| crystal | space group | system | method | remark | result |
|---|---|---|---|---|---|
| low quartz (SiO2) | - | zirconium–gallium defect pair (Zr_Si–Ga_Si), overall spin moment 1 μB when the defect charge is 0, 0 μB when it is -1 | hybrid DFT (HSE06) | the pair isn't bound at some charges; the carrier changes its orbital on the way; such barriers missed their lab check, and real ones can be far lower | Marcus hole-capture barrier, q = -1 0.01 eV |
| monoclinic HfO2 | P21/c | Nb on Hf's site next to Zr on Hf's site, charge -1, spin 1, about C1 symmetry, nucleus: Nb with 7 O at 2.11 to 2.28 Å, part of the defect and with the most spin | r2SCAN on HSE06 geometries | - | ∫(ρ↑ − ρ↓) dV over the atom's Voronoi cell 1.428 electrons |